crystal & system & method & remark & result \\
\hline
the reaction SiF4* → SiF3* + F* on Ir(100) & - & harmonic transition-state theory on RPBE//rev-vdW-DF2 & the reactant is unbound in this method, so this means little & log₁₀ of the forward rate constant k$_f$ (s⁻¹) at 200 °C -1.0; log₁₀ of the forward rate constant k$_f$ (s⁻¹) at 300 °C 1.3; log₁₀ of the forward rate constant k$_f$ (s⁻¹) at 400 °C 2.9 \\
the reaction N2H4* → 2 NH2* on Rh(211) precovered with 9.4 NH per nm² & 1.07 nm² cell & harmonic transition-state theory on optB88-vdW//rev-vdW-DF2 & the same calculation in rev-vdW-DF2 missed its lab check on clean surfaces' barriers; the barrier may be too high, as the path starts above the reactants' lowest state; the layer rearranges into a higher form than its reference, and a lower one may exist & log₁₀ of the forward rate constant k$_f$ (s⁻¹) at 200 °C 3.8; log₁₀ of the forward rate constant k$_f$ (s⁻¹) at 300 °C 5.3; log₁₀ of the forward rate constant k$_f$ (s⁻¹) at 400 °C 6.4; log10 of the reverse rate constant in s⁻¹ at 300 °C, per site at unit coverages -6.0 \\